ZrWC2, (11-20) film, about 9 Å thick (on the ordered crystal's own axes), with Mo for the outermost W
functional: PW91
near-Fermi-level density of states (DOS, window half-width ≈ 0.2 eV): 0.581 states/eV per atom

TiMo intermetallic (Cmmm, #65), (010) facet, 4.6 Å film
functional: WC
near-Fermi-level density of states (DOS, window half-width ≈ 0.2 eV): 1.295 states/eV per atom

PtCu2Al2 (C2/m)
functional: PBE
near-Fermi-level density of states (DOS, window half-width ≈ 0.2 eV): 0.300 states/eV per atom
Voigt–Reuss–Hill shear modulus: 41.54 GPa
E$_{VRH}$: 113.8 GPa
Poisson's ratio (Hill): 0.370
aggregate compressional wave velocity V$_P$: 4.700 km s⁻¹
v$_t$ (polycrystal): 2.134 km s⁻¹

potassium iron arsenide KFe$_2$As$_2$ (I4/mmm, #139)
functional: r2SCAN
near-Fermi-level density of states (DOS, window half-width ≈ 0.2 eV): 0.569 states/eV per atom
spin polarization ratio near the Fermi energy: -17.11 %
highest spin magnetic moment among all atomic sites: 1.394 Bohr magnetons